crystal; space group; system; theory; remark; computed cell absorber Eg [eV]
Sr4Sb2Te; I-42d; light: 638, lifetime: 1, gap: HSE06, bands: semilocal, shift: -0.15; HSE06, with r2SCAN's spin-orbit correction and a shift set by hand; with an input set by hand; 1.64
RhSCl; R-3m; -; HSE06, with r2SCAN's spin-orbit correction; -; 1.85